First-principles data

r2SCAN ΔSCF on r2SCAN+rVV10 geometries predicts that a surface O atom (bonded to 2 Hf, and to Al of the adsorbate; 0.2 Å below the adsorbate-free surface's top heavy atom) beside the adsorbed product of the step O-H* + AlCl3 → O-AlCl2* + HCl on surface-hydroxylated m-HfO2(001) (7.6 OH_br/nm²) (0.95 nm⁻² coverage) (remark: its lab check passed, but had no case like this; the product may have lower forms) has an O 1s binding energy (referenced to the vacuum level of the adsorbate-free surface, calibrated to one measured line) of 535.77 eV, an O 1s BE shift from the substrate signal of 0.47 eV, an O 1s core-level shift excluding final-state screening, relative to the same line of the substrate of 0.03 eV and a final-state contribution to the O 1s core-level shift relative to the substrate peak of 0.44 eV. PBEsol ΔSCF on r2SCAN+rVV10 geometries predicts that a surface O atom (bonded to 2 Al; 2.7 Å below the adsorbate-free surface's top heavy atom) beside reacted OH (turned into H2O (with H from the slab, on Al)) on amorphous Al2O3 with 7.2 OH per nm² (coverage 0.90 per nm²) (remark: its lab check passed, but had no case like this; one small patch, and a learned potential made the glass; the surface is metastable, as it has a lower form; other products may be lower; less sure, as electrons probably drifted into a level that the hole pulls down; about the mean of a spin-split line) has an O 1s binding energy (referenced to the vacuum level of the adsorbate-free surface, calibrated to one measured line) of 535.56 eV and an O 1s BE shift from the substrate signal of -0.48 eV.